First-principles data

Task: estimate the DFT-r2SCAN result for a Zn atom (bonded to 3 O; 3.60 Å from the defect) at an O vacancy holding one H (charge -1; as H on metal; the missing O was bonded to 2 In and 1 Zn; nearest metals In at 1.4 Å, In at 2.4 Å, Zn at 2.6 Å, Ga at 3.1 Å and In at 3.7 Å) in amorphous InGaZnO4 of low density (4.75 g/cm³) (remark: not checked against measurements; a learned potential made the glass; metals trap two of the electrons, and in HSE06 such forms are almost never as stable as charge +1; without the cell's charged background, about 0.2 eV higher per unit of positive charge; with the core hole its sign may differ).
Answer: initial-state chemical shift of the Zn 1s binding energy from its mean in the defect-free film 0.12 eV and defect-induced initial-state shift in the Zn 1s binding energy of the same atom 0.03 eV

Q: What does DFT-r2SCAN give for a Zn atom (with a share of the trapped electrons; neighbours O at 1.97, 1.97 and 2.01 Å; nearest metal Zn at 2.51 Å; 5.08 Å from the defect) at an O vacancy holding one H (charge -1; as H on metal; the missing O was bonded to 4 Zn; nearest metals Zn at 1.8 Å, Zn at 1.8 Å, Zn at 2.2 Å, Zn at 2.7 Å and Zn at 3.3 Å) in amorphous Ga-Zn oxide (Ga:Zn = 1:5) (remark: not checked against measurements; a learned potential made the glass; metals trap two of the electrons, and in HSE06 such forms are almost never as stable as charge +1; without the cell's charged background, about 0.2 eV higher per unit of positive charge; with the core hole its sign may differ)?
A: The initial-state chemical shift of the Zn 1s binding energy from its mean in the defect-free film is 0.13 eV and the defect-induced initial-state shift in the Zn 1s binding energy of the same atom is 0.58 eV.

Q: What does DFT-r2SCAN give for a Zn atom (bonded to 4 O; 3.16 Å from the defect) at an O vacancy (charge +2; the missing O was bonded to 2 In and 2 Zn; nearest metals In at 2.4 Å, Zn at 2.7 Å, In at 2.8 Å, Zn at 3.2 Å and In at 3.6 Å) in amorphous In-Ga-Zn-O (In:Ga:Zn = 2:1:2) (remark: not checked against measurements; a learned potential made the glass; includes a lasting rearrangement of the glass; without the cell's charged background, about 0.2 eV higher per unit of positive charge; with the core hole its sign may differ)?
A: The initial-state chemical shift of the Zn 1s binding energy from its mean in the defect-free film is -0.21 eV and the defect-induced initial-state shift in the Zn 1s binding energy of the same atom is -0.07 eV.

Q: What does DFT-r2SCAN give for a Zn atom (bonded to 4 O and 1 H; to 5 O without the defect; 1.99 Å from the defect) at an O vacancy holding two H (charge 0; as two H on metals; the missing O was bonded to 3 In and 1 Zn; nearest metals Zn at 2.1 Å, In at 2.2 Å, In at 2.3 Å, In at 2.5 Å and Zn at 3.1 Å) in amorphous In-Ga-Zn-O (In:Ga:Zn = 4:2:3) (remark: not checked against measurements; a learned potential made the glass; with the core hole its sign may differ)?
A: The initial-state chemical shift of the Zn 1s binding energy from its mean in the defect-free film is -0.01 eV and the defect-induced initial-state shift in the Zn 1s binding energy of the same atom is 0.52 eV.

Q: What does DFT-r2SCAN give for a Zn atom (neighbours O at 1.91, 1.93, 1.98 and 2.08 Å; nearest metal Zn at 2.87 Å) in amorphous In-Ga-Zn-O (In:Ga:Zn = 2:2:1) (quenched sample no. 1, free of defects) (remark: not checked against measurements; a learned potential made the glass)?
A: The initial-state chemical shift of the Zn 1s binding energy from its mean in the defect-free film is 0.21 eV.

Q: What does DFT-r2SCAN give for a Zn atom (bonded to 5 O; to 4 O without the defect; 3.70 Å from the defect) at an O vacancy (charge 0; the missing O was bonded to 1 Ga and 3 Zn; nearest metals Ga at 1.6 Å, Zn at 1.6 Å, Zn at 1.9 Å, Zn at 2.5 Å and Zn at 3.3 Å) in amorphous In-Ga-Zn oxide (In:Ga:Zn = 1:3:6) (remark: not checked against measurements; a learned potential made the glass; with the core hole its sign may differ)?
A: The initial-state chemical shift of the Zn 1s binding energy from its mean in the defect-free film is -0.28 eV and the defect-induced initial-state shift in the Zn 1s binding energy of the same atom is -0.03 eV.

Task: estimate the DFT-r2SCAN result for a Zn atom (bonded to 4 O; to 5 O without the defect; 3.52 Å from the defect) at an O vacancy holding two H (charge 0; as two H on metals; the missing O was bonded to 3 In and 1 Zn; nearest metals Zn at 1.9 Å, In at 2.1 Å, In at 2.2 Å, In at 2.7 Å and Zn at 3.2 Å) in a-InZnO (In:Zn = 1:1) (remark: not checked against measurements; a learned potential made the glass; with the core hole its sign may differ).
Answer: initial-state chemical shift of the Zn 1s binding energy from its mean in the defect-free film -0.27 eV and defect-induced initial-state shift in the Zn 1s binding energy of the same atom 0.02 eV

Task: estimate the DFT-r2SCAN result for a Zn atom (bonded to 4 O; 3.97 Å from the defect) at an O vacancy holding one H (charge -1; as H on metal; the missing O was bonded to 1 In and 3 Zn; nearest metals Zn at 1.6 Å, Zn at 1.8 Å, In at 2.0 Å, Zn at 2.1 Å and Zn at 3.5 Å) in amorphous In-Ga-Zn-O (In:Ga:Zn = 1:1:4) (remark: not checked against measurements; a learned potential made the glass; it may ionize in a larger cell; metals trap two of the electrons, and in HSE06 such forms are almost never as stable as charge +1; without the cell's charged background, about 0.2 eV higher per unit of positive charge; with the core hole its sign may differ).
Answer: initial-state chemical shift of the Zn 1s binding energy from its mean in the defect-free film 0.30 eV and defect-induced initial-state shift in the Zn 1s binding energy of the same atom -0.16 eV

Task: estimate the DFT-r2SCAN result for a Zn atom (bonded to 4 O; 2.92 Å from the defect) at interstitial H (charge +1; as a hydroxyl; nearest metals Zn at 2.5 Å, In at 2.6 Å, Zn at 2.6 Å, Zn at 2.6 Å and Zn at 2.6 Å) in amorphous In-Zn oxide (In:Zn = 1:3) (remark: not checked against measurements; a learned potential made the glass; without the cell's charged background, about 0.2 eV higher per unit of positive charge; with the core hole its sign may differ).
Answer: initial-state chemical shift of the Zn 1s binding energy from its mean in the defect-free film 0.05 eV and defect-induced initial-state shift in the Zn 1s binding energy of the same atom -0.03 eV

Task: estimate the DFT-r2SCAN result for a Zn atom (bonded to 4 O; 3.82 Å from the defect) at an O vacancy holding one H (charge +1; as H on metal; the missing O was bonded to 3 In and 1 Ga; nearest metals Ga at 1.7 Å, In at 2.3 Å, In at 2.6 Å, In at 2.7 Å and In at 3.3 Å) in amorphous In-Ga-Zn-O (In:Ga:Zn = 3:1:1) (remark: not checked against measurements; a learned potential made the glass; without the cell's charged background, about 0.2 eV higher per unit of positive charge; with the core hole its sign may differ).
Answer: initial-state chemical shift of the Zn 1s binding energy from its mean in the defect-free film 0.04 eV and defect-induced initial-state shift in the Zn 1s binding energy of the same atom -0.09 eV